DFT results

- gaseous SiMe3(hfac)⁻, doublet, anion of: (hexafluoroacetylacetonato)trimethylsilane: ωB97X-D3(BJ) Hirshfeld charge of the silicon atom 0.45 e, least positive Hirshfeld charge on one methyl ligand -0.15 e, most positive sum of stockholder (Hirshfeld) atomic charges over one methyl ligand -0.11 e, q$_{Hirshfeld}$(hfac) -1.05 e, Hirshfeld spin population on the Si atom 0.01, lowest spin population on any one methyl ligand from Hirshfeld analysis 0.00